Calculated properties

- Bi_6 cluster on uncovered β-Si3N4(0001), lowest-energy geometry found, no chemical reaction with the support: HSE06+D3(BJ)//r2SCAN+rVV10 (remark: the same calculation in r2SCAN+rVV10 missed its lab check; a larger cell may hold a lower, longer shape; the surface is metastable, as it has a lower form) energy gain per atom on clustering of isolated adatoms (positive if clustering is favourable) 0.91 eV, binding energy per atom relative to free atoms (positive = bound) 3.95 eV, ΔE of fission into supported clusters of size 4 and 2 0.59 eV
- monoclinic ZrO2 (space group P21/c, No. 14), La_Zr–H_i complex, charge -1, spin 1/2, about C1 symmetry, nucleus: Zr with 7 O at 2.09 to 2.27 Å, 3.32 Å from the atom with the most spin: HSE (remark: hardly checked against measurements for such a metal; this charge is never the stable one; the orbital term is left out, and may be large; the isotropic part lacks core polarization) b(⁹¹Zr) (axial hf coupling, A∥ = a + 2b) -5.26 MHz
- the reaction Al(N(CH3)2)3* → Al(N(CH3)2)2* + N(CH3)2* on Al/Ni-terminated NiAl(110) precovered with 3.0 (EtCp) per nm², 1.64 nm² cell: harmonic transition-state theory on rev-vdW-DF2 (remark: this method missed its lab check on clean surfaces' barriers; the layer rearranges into a higher form than its reference, and a lower one may exist; may be too fast, as any rise to the separated fragments isn't counted) common logarithm of the reaction probability per surface collision from the gas phase at 300 °C, layer blocking not included -19.2
- O-covered Ir(111) (0.25 ML, fcc sites, 2×2), C atom (in C3CoNO4; bonded to O and Co) of reacted Co(CO)3(NO) (split into C2CoNO3 (on Ir) and CO (on Ir and O)), adsorption density 0.98 nm⁻²: RPBE ΔSCF on r2SCAN+rVV10 geometries (remark: not checked against measurements; other products may be lower) C 1s BE shift (adsorbate-free surface WF added, ref. C bound to O and Co in Co(CO)3(NO) gas) -2.15 eV
- equilibrium [Mo(H2O)6]³⁺ + C2H4O7P2⁴⁻ ⇌ [Mo(C2H4O7P2)(H2O)4]⁻ + 2 H2O in aqueous solution, ligand, in any protonation state: 1-hydroxyethane-1,1-diphosphonate: r2SCAN-D4/SMD//B3LYP-D4 with 12 explicit outer waters (remark: the same calculation in ωB97M-V/SMD missed its lab check; the method's mean absolute error on like measurements is 2.9 log units) log K for binding at 25 °C 22.0
- F-terminated Si(110) (one F per surface Si atom), etch step (*Si)(*SiF)2SiF + H2O(g) → (*Si)(*SiF)2Si(OH) + HF(g) (H2O replacing F), simulation box with 1.25 nm² in-plane area: transition-state theory on HSE06-D3(BJ)//r2SCAN+rVV10 with a ωB97M-V cluster correction (remark: r2SCAN+rVV10 missed its lab check on barriers) base-10 logarithm of the reaction rate in s⁻¹ per unoccupied site, starting from the gaseous reactant at 1 Torr and 25 °C -13.2, base-10 logarithm of the reaction rate in s⁻¹ per unoccupied site, starting from the gaseous reactant at 1 Torr and 250 °C -6.9, base-10 logarithm of the reaction rate in s⁻¹ per unoccupied site, starting from the gaseous reactant at 1 Torr and 600 °C -3.4, decadic logarithm of the barrier-crossing rate constant in s⁻¹ from the adsorbed state at 25 °C -8.5, decadic logarithm of the barrier-crossing rate constant in s⁻¹ from the adsorbed state at 250 °C -0.1, decadic logarithm of the barrier-crossing rate constant in s⁻¹ from the adsorbed state at 600 °C 4.2
- N vacancy in the interfacial region of pseudomorphic Al0.5Ga0.5N on GaN(0001), GaN side of interface 2, the N-face (000-1) of GaN facing Al0.5Ga0.5N, 6.1 Å in, 4 Ga neighbours: r²SCAN (remark: one site in one model; shallow levels aren't counted) equilibrium defect charge state across the full band gap of GaN 1 e
- InP (space group F-43m), N on P's site at the In core of the 90° Shockley partial, Burgers vector 1/6⟨112⟩, line along ⟨110⟩, glide plane (111), core structure: glide set, with the double-period reconstruction, one defect per 16.7 Å of line: HSE06 on r2SCAN geometries (remark: the same calculation in r2SCAN missed its lab check in Si) binding energy to the dislocation in charge state 0 (positive = attractive) 0.47 eV
- normal spinel MgAl2O4, Fe_i: r²SCAN (remark: this charge state isn't settled) net atomic charge of Fe from Bader analysis, defect charge state +4 1.78 e
- clean Ru(0001) surface, band of the C-H stretch of CH bonded to two C and N (2 modes per cell) at the reacting site after the step SiH3(NiPr2) → SiH3* + NiPr2*, computational cell 1.0 nm² in area: r2SCAN+rVV10 (remark: such values missed their lab check in r2SCAN+rVV10; the product may have lower forms) mean harmonic wavenumber weighted by IR intensity 2691 cm-1, anharmonic wavenumber ν̃_anh (Morse approximation) 2511 cm-1, harmonic wavenumber after deuteration (H → D) 1977 cm-1
- amorphous Al2O3 with fluorine, reconstructed, one impact of a neutral 50 eV Ar atom, θ = 0°, impact point 0.1 Å from the topmost atom, F, trajectory 0.07 Å from F sitting 1.3 Å above the top and 0.98 Å from top-level Al, T = 0 K, depth measured downward from the host's top atom, negative above it: r2SCAN molecular dynamics (remark: one trajectory, not a mean; a learned potential made the glass) distance from the projectile to the nearest atom at 0.8 fs 3.22 Å, distance from the projectile to the nearest atom at 5 fs 2.57 Å, distance from the projectile to the nearest atom at 9.2 fs 1.94 Å, distance from the projectile to the nearest atom at 14.3 fs 1.36 Å, distance from the projectile to the nearest atom at 16.2 fs 1.30 Å, distance from the projectile to the nearest atom at 22.5 fs 1.77 Å
- wz-ZnS with a cation-site Mg concentration of 41.7%, zero pressure, one Zn28Mg20S48 SQS: r²SCAN (remark: not checked against measurements) square of the thickness-mode electromechanical coupling factor k_t 1.6 %
- amorphous GaZnO_x (Ga/Zn = 1/5), Zn atom (with a share of the trapped electrons; neighbours O at 2.02, 2.02 and 2.07 Å; nearest metal Ga at 2.44 Å; 1.59 Å from the defect) at an O vacancy (charge 0; the missing O was bonded to 1 Ga and 3 Zn; nearest metals Ga at 1.5 Å, Zn at 1.6 Å, Zn at 2.7 Å, Zn at 2.8 Å and Zn at 3.1 Å): HSE06 ΔSCF on r2SCAN geometries (remark: not checked against measurements; a learned potential made the glass) core-electron binding energy shift ΔCEBE of Zn 2p from the Zn mean in the defect-free film -0.52 eV
- reaction Al(C2H5)2(Cp)* → Al(C2H5)(Cp)* + C2H5* on Al/Cu-terminated η2-CuAl(001) (axes b < c < a): harmonic transition-state theory on optB88-vdW//rev-vdW-DF2 (remark: the same calculation in rev-vdW-DF2 missed its lab check on barriers) log10(k_rev/s⁻¹) at 300 °C, per site at unit coverages 8.3, log10 of the reactive sticking coefficient at 300 °C 0.0
- a-Zn2SiO4, reaction Si-O + H2 → Si-H + H-O of one molecule with one Si-O bond, at a representative 1.61 Å Si–O bond, with the attacked Si coordinated by 4 O, and the leaving O by 1 Si and 2 Zn at 118° and 148° to that bond: PBE0-D3(BJ) on r2SCAN+rVV10 geometries (remark: barely checked against measurements; a learned potential made the glass; other bonds change too; probably about 0.2 eV too low, to judge by coupled cluster on molecules; the search is unsure in glasses with a metal; reducing the cations instead may be far more favourable; the highest of 2 saddles; the attacked bond doesn't fully break; a higher saddle may lie on the way) E_TS (vs. free gas + empty glass) 1.83 eV, activation energy relative to the molecule's lowest-energy state next to the bond 1.93 eV
- bare β-Ga2O3(010), ordered monolayer of the carboxylic acid C13H26O2 (R-COOH → RCOO* + H*, R = dodecyl, H* on a surface anion): rev-vdW-DF2 (remark: this kind of calculation missed its lab check) surface coverage that minimizes the energy per molecule (out of 1.46, 2.91 and 4.37) 1.46 molecules/nm²
- N at the coincidence interface of Cu(111) with N-terminated wurtzite AlN(000-1), A = 0.72 nm² per solute, coincidence lattice of 13:9 surface meshes, azimuthal rotation 13.9°, AlN strained by -2.2% and -2.2%: RPBE (remark: not checked against measurements; an idealized interface, with no sites tried inside the AlN; the cell's two interfaces act on each other across the thin layer) E_seg at the most stable segregation site, relative to an interstitial site in bulk Cu (negative if bound) -0.50 eV
- zinc-blende GaAs (space group F-43m), Ga on As's site next to a vacancy of As, charge 0, spin 1/2, about C1 symmetry, nucleus: Ga with 4 Ga at 2.41 to 2.58 Å, part of the defect and with the most spin: DD-PBE0 on HSE06 geometries net spin within the atom's Voronoi cell 0.215 electrons
- OH-terminated α-cristobalite SiO2(101) with 4.9 OH nm⁻² as single silanols, reaction Y-O-H* + SiCl4 → Y-O-SiCl3* + HCl (next cycle's ligand exchange; following O-H* + YCp3 → O-Y(C5H5)2* + CpH and then O-Y(C5H5)2* + H2O → O-Y(C5H5)(OH)* + CpH and then O-Y(C5H5)(OH)* + H2O → O-Y(OH)2* + CpH; the grafted Y is bonded to three O and one OH of the surface), simulation box cross-sectional area: 1.63 nm2: transition-state theory on RPBE//r2SCAN+rVV10 (remark: r2SCAN+rVV10 missed its lab check on barriers; a barrierless path may exist; a higher saddle may lie on the way; a surface group had already gained or lost an atom, unlike in the equation; the starting fragment isn't quite the equation's) base-10 logarithm of the forward reaction rate (s⁻¹ per vacant site) for the gaseous reactant at 1 Torr and 200 °C -5.4, base-10 logarithm of the forward reaction rate (s⁻¹ per vacant site) for the gaseous reactant at 1 Torr and 300 °C -4.4, base-10 logarithm of the forward reaction rate (s⁻¹ per vacant site) for the gaseous reactant at 1 Torr and 400 °C -3.6
- loss of CO from adsorbed Ru(CO)5, giving Ru(CO)4* and CO*, on Al-terminated RuAl(100) already carrying 6.2 CO per nm², slab area 1.61 × 10⁻¹⁴ cm² per cell: harmonic transition-state theory on r2SCAN+rVV10//rev-vdW-DF2 (remark: the same calculation in rev-vdW-DF2 missed its lab check on clean surfaces' barriers; any barrier to entering the layer is left out; may be too fast, as any rise to the separated fragments isn't counted) common logarithm of the reaction probability per surface collision from the gas phase at 300 °C, layer blocking not included 0.0
- bare wurtzite ZnO(10-10), etch step Cl2(g) → Cl (on 1 O and 1 Zn) + Cl (on 2 Zn), with the surface's Zn-O formed, and Zn-O parted (Cl2 breaking its Cl-Cl bond), 1.34 nm² cell: HSE06-D3(BJ)//r2SCAN+rVV10 (remark: not checked against measurements; a lower path may exist) E(TS) − E(adsorbed reactants) 0.09 eV, TS energy relative to isolated reactants -0.61 eV, activation energy of the reverse reaction 0.73 eV
- zircon-type HfSiO4, N_O–P_Si complex, charge -1, spin 1/2, about C1 symmetry, nucleus: N with 1 P at 1.56 Å and 2 Hf at 2.10 to 2.20 Å, part of the defect, 4.35 Å from the atom with the most spin: PBEsol on HSE06 geometries (remark: this charge is never the stable one; not a gapped ground state in this method) ¹⁴N isotropic hyperfine coupling constant 0.98 MHz, ¹⁴N anisotropic hyperfine constant b (A∥ = a + 2b) 0.06 MHz, ¹⁴N quadrupole coupling constant e²qQ/h 1.41 MHz, net spin within the atom's Voronoi cell 0.002 electrons
- LiF (100), ligand transfer F* + SiBr4 → Br* + SiFBr3, which hands Br to a top Li atom (originally bonded to 5 F), periodic surface cell, 1.18 nm² in area: transition-state theory on HSE06-D3(BJ)//r2SCAN+rVV10 (remark: r2SCAN+rVV10 missed its lab check on barriers; the saddle may be that of another motion) log10 of the rate per vacant site in s⁻¹ for barrier crossing from the gas phase, 1 Torr and 150 °C -1.3, log10 of the rate per vacant site in s⁻¹ for barrier crossing from the gas phase, 1 Torr and 250 °C -0.9, log10 of the rate per vacant site in s⁻¹ for barrier crossing from the gas phase, 1 Torr and 350 °C -0.7, common logarithm of the elementary-step rate constant in s⁻¹ at 150 °C, referenced to the adsorbed state 1.9, common logarithm of the elementary-step rate constant in s⁻¹ at 250 °C, referenced to the adsorbed state 3.9, common logarithm of the elementary-step rate constant in s⁻¹ at 350 °C, referenced to the adsorbed state 5.2
- sphalerite ZnSe, Ge_Zn, neutral defects, 1 × 10²⁰ cm⁻³, 300 K, RTA: PBEsol (partly with r2SCAN force constants) + T-matrix and Boltzmann transport (remark: the same calculation in r2SCAN missed its lab check; from a small supercell, whose images affect the defect strongly) phonon frequency at 50% cumulative lattice thermal conductivity 1.7 THz, phonon mean free path at 50% cumulative thermal conductivity 62 nm